Crystal  Symmetry  System  Functional  Remark  Result
NiSi  Pnma  dissolved Mn, rich limits set by the pure elements or spontaneous vacancies, ignoring other compounds  RPBE on r2SCAN geometries  not checked against measurements  equilibrium activation energy for diffusion by the interstitial mechanism, relative to its most stable site (Ni-rich limit) 3.21 eV; equilibrium activation energy for diffusion by the interstitial mechanism, relative to its most stable site (Si-rich limit) 3.88 eV
CTa  No. 225  titanium impurity atoms dissolved, rich limits set by the pure elements or spontaneous vacancies, ignoring other compounds  RPBE on r2SCAN geometries  not checked against measurements  equilibrium activation energy for diffusion by the interstitial mechanism, relative to its most stable site (Ta-rich limit) 11.27 eV; equilibrium activation energy for diffusion by the interstitial mechanism, relative to its most stable site (C-rich limit) 11.68 eV